Crystal; Symmetry; Case; Theory; Remark; Result; observed
tetragonal TaInOF4; P4/mmm; -; HSE; without LO-TO splitting; highest optical phonon frequency at Γ 631 cm^-1; -
monoclinic V3Nb6O11; C2/m; -; r²SCAN+U; -; V/N 11.7 Å³/atom; -
Si2Te3; C2/c; (110) surface; r²SCAN; -; surface energy per unit area 0.04 J m⁻²; -
cubic W3Ge; Pm-3n; (210) facet; r²SCAN; -; vacuum work function 4.57 eV; -
orthorhombic Cr7Cs6Te10; Amm2; (010) facet; r²SCAN; -; surface energy per unit area 0.10 J m⁻²; -
trigonal Ta6Mg3O11; P-3m1; temperature: 300; Boltzmann equation in r²SCAN; -; "r2SCAN BTE lattice thermal conductivity at 300 K, averaged over x, y and z 16.98 W/(m K); lattice contribution to the thermal conductivity along the least conducting axis at 300 K, calculated by solving the BTE with the r²SCAN functional 13.58 W/(m K); max-to-min anisotropy ratio of the phonon thermal conductivity at 300 K from r²SCAN BTE calculations 1.38; ⟨Γ/ω⟩ (phonon BTE, r2SCAN, 300 K) 0.88 %; ratio of coherence conductivity κc to total lattice thermal conductivity κL at 300 K (BTE with the r2SCAN functional) 1.38 %"; -
Cr2Ca3Si3O12 garnet; -; -; r²SCAN; -; compression modulus 162 GPa; bulk modulus 162 GPa (uvarovite, adiabatic)
rhombohedral Al2C3N6; R-3c; -; r²SCAN; -; r2SCAN-BTE phonon thermal conductivity at 300 K, maximised over all directions 19.02 W/(m K); -
orthorhombic PdCr; Cmcm; -; r²SCAN; -; "maximum magnetic moment on an individual atom 3.43 Bohr magnetons; net magnetization 0.00 T; magnitude of the spin polarisation P at the Fermi energy 0.00 %; magnetic energy difference ΔE = E_other − EFM (lowest-energy other order) -504 meV per magnetic atom"; -
monoclinic Pt3Cu2O8; C2/m; -; Meep, on r²SCAN+U with the gap of HSE06; -; "wire-grid PER at 248 nm 24.7 dB; TM transmittance of the wire-grid polarizer at 248 nm 47 %"; -
tetragonal BeAgLiSiTe4; I-4; -; r²SCAN+rVV10; -; "shear modulus G 18 GPa; Young's modulus 47 GPa"; -
rhombohedral Nb2TaLiNa2O6; R3m; (0001) facet; r²SCAN; may be polar; surface energy per unit area 1.13 J m⁻²; -
trigonal Si4C4O; P-3m1; (01-12) facet; r²SCAN; -; surface energy per unit area 2.90 J m⁻²; -
rocksaline WMgN2; -; -; HSE; -; theoretical smallest direct band-gap energy Eg,dir 2.40 eV; -
monoclinic Na2KPO4; P2_1/c; -; HSE; -; theoretical smallest direct band-gap energy Eg,dir 6.13 eV; -
hexagonal V2TiCN2; P6_3/mmc; spin-orbit: if heavy; r²SCAN; -; line resistivity at 8 nm linewidth and 300 K (square cross-section, r2SCAN with any spin-orbit coupling correction) 48.8 μΩ cm; -